Calculated properties

[HSE] intermetallic ZrAuGa (110) surface (space group Pnma, no. 62), 3.4 Å film (remark: doubtful: it includes the strain energy of another functional's geometry): surface energy σ = 1.64 J/m2
[r²SCAN+SOC] intermetallic La₃Ru₂ (space group R3̄c, no. 167), neutral missing lanthanum atom, 30-atom cell, La-rich (remark: doubtful: it includes the strain energy of another functional's geometry): E_form = 2.48 eV
[N12] Hf4Ni4Bi3Sb (space group Fmm2) (remark: doubtful: it includes the strain energy of another functional's geometry): HfNiBi–HfNiSb mixing energy (Pmma endmembers as reference) = -0.845 meV atom⁻¹
[r²SCAN] intermetallic TaW₆ (101̄0) surface (space group R3̄, no. 148), 3.4 Å film: E_vac − E_F = 4.64 eV
[r²SCAN] nickel indium nitride (Ni₆In₂N) (space group Fm3̄m, no. 225), (111) facet, 8.7 Å film: density of electronic states g(E) within roughly 0.2 eV on either side of the Fermi level = 0.700 states/eV per atom
[GGA-PBEsol] MnFe3Ni2 (space group P4mm), Pt substituting for Ni (next to 6 Fe, 4 Mn and 4 Ni), 25% Pt: density of electronic states g(E) within roughly 0.4 eV on either side of the Fermi level = 1.157 states/eV per atom, degree of spin polarisation around E_F = -33.85 %, total spin moment per cell = 24.98 μ_B, highest spin magnetic moment among all atomic sites = 3.147 μ_B
[PET-OMat-S (machine-learned potential)] Ti4Co7Ge6 (space group Im-3m), Ta substituting for Ti, 1 in 8: ΔE_sub = 0.83 eV
[DFT-LDA] MgLa2Y (space group P4mm), Ta substituting for Y, 1 in 8 (remark: doubtful: the cells may differ in a second way, such as a distortion that only some of them made, so their differences needn't come from the stated change): density of electronic states g(E) within roughly 0.4 eV on either side of the Fermi level = 1.274 states/eV per atom
[r²SCAN] In₄N₃P (space group P3m1, no. 156), neutral missing indium atom (site 2 of 4), 32-atom cell: maximum change in position of a host atom = 0.292 Å
[HSEsol] Sr3ZnTaNbO9 (space group P3m1) (remark: doubtful: it includes the strain energy of another functional's geometry): Sr₃ZnTa₂O₉–Sr₃ZnNb₂O₉ mixing energy (P3̄m1 endmembers as reference) = -0.092 meV atom⁻¹
[PET-OMAD-S (machine-learned potential)] lanthanum ruthenium iridium phosphide (LaRuIrP₂) (space group P4/nmm, no. 129) (remark: without LO-TO splitting): top zone-centre optical mode = 359 cm⁻¹
[GAM] hafnium tantalum boride (HfTaB₄) (space group P6/mmm, no. 191): density of electronic states g(E) within roughly 0.4 eV on either side of the Fermi level = 0.228 states/eV per atom
[r²SCAN] L12 FeNi₃, beryllium-on-nickel substitution, 1 in 24: density of electronic states g(E) within roughly 0.4 eV on either side of the Fermi level = 0.608 states/eV per atom, degree of spin polarisation around E_F = -59.70 %, highest spin magnetic moment among all atomic sites = 3.141 μ_B
[GGA-PBEsol] scandium ruthenium nickel silicide (ScRuNiSi₂) (space group I4̄m2, no. 119), (100) facet, 9.6 Å film: surface energy σ = 2.32 J/m2
[HSE12s] intermetallic ZrTi₂Nb₆ (010) surface (space group C2/m, no. 12), 6.9 Å film: density of electronic states g(E) within roughly 0.2 eV on either side of the Fermi level = 1.085 states/eV per atom
[GGA-PBEsol] Sc₂SeSi (001) surface (space group Cmcm, no. 63), 3.7 Å film: density of electronic states g(E) within roughly 0.2 eV on either side of the Fermi level = 1.154 states/eV per atom
[DFT-LDA] ordered Ga₀.₂Al₀.₈N (100) surface (space group I4̄, no. 82), 3.5 Å film (remark: doubtful: it includes the strain energy of another functional's geometry): surface energy σ = 3.69 J/m2
[r²SCAN+rVV10] Hf3ZrSeTe7, sheet: ionization potential = 4.88 eV
[GGA-PBEsol] CrLaOSe₂ (010) surface (space group C2/m, no. 12), 3.9 Å film: E_vac − E_F = 4.63 eV
[r²SCAN] Sr5Ag3 (space group Fmmm), neutral Ag interstitial, 32-atom cell, Sr-rich: E_form = 0.97 eV
[PET-OMat-S+D3(BJ) (machine-learned potential)] MgAgAs-type GePtTi, lutetium-on-platinum substitution, 1 in 8: ΔE_sub = 1.19 eV
[rVV10] palladium zinc boride (Pd₆Zn₂B), (111)-cut slab, about 9 Å thick (on the ordered crystal's own axes): E_vac − E_F = 5.04 eV
[PBEsol+SOC] Al₅As₃GaSb₃ (space group Pm, no. 6), titanium-on-aluminum substitution (site 2 of 5), 1 in 20: total spin moment per cell = 1.001 μ_B, highest spin magnetic moment among all atomic sites = 0.808 μ_B, maximum absolute site-resolved orbital moment m_orb = 0.023 μ_B
[PBEsol+D3(BJ)] ordered SnS₀.₅Se₁.₅ (space group P3m1, no. 156), indium-on-tin substitution (site 1 of 4), 1 in 12 (remark: doubtful: it includes the strain energy of another functional's geometry): ΔE_sub = 0.44 eV
[EAM (force field)] intermetallic Ag₇Al₃ (space group Pmm2, no. 25): modulus of rigidity (Hill average) = 29.48 GPa, modulus of elasticity (Hill average) = 80.57 GPa, VRH Poisson's ratio = 0.366, longitudinal wave velocity of the polycrystalline aggregate = 4.121 km s⁻¹, shear sound speed (polycrystalline) = 1.893 km s⁻¹, elastic-constant Debye temperature T_D = 247.6 K
[r²SCAN] intermetallic CoPtNi₅ (space group R3m, no. 160) (remark: doubtful: it includes the strain energy of another functional's geometry): formation energy = 0.04 eV/atom
[HSE12s] Nb2Cu3Al (space group P63/mmc), (10-10) surface, 12.8 Å film: E_vac − E_F = 3.74 eV
[SCAN+rVV10] intermetallic Ag₂CuAl₂ (010) surface (space group Imm2, no. 44), 7.5 Å film (remark: doubtful: it includes the strain energy of another functional's geometry): surface energy σ = 1.48 J/m2
[GGA-PBEsol] intermetallic Ag₄Cu (100) surface (space group P4/nmm, no. 129), 7.1 Å film: nearest-neighbor distance averaged over all atoms = 2.648 Å, separation of the film's two opposite outermost atomic planes = 5.762 Å, minimum nearest-neighbour distance = 2.485 Å
[HSE] intermetallic MnRh₆Al₅ (space group Cmmm, no. 65): calculated bandgap energy = 0.00 eV
[r²SCAN] cobalt iron silicide (Co₂FeSi) (space group Pm3̄m, no. 221): mean atomic volume = 11.0 Å³ per atom
[HSE] iron nitride (FeN₄) (space group P1̄, no. 2), (110) facet, 5.3 Å film (remark: doubtful): calculated bandgap energy = 0.55 eV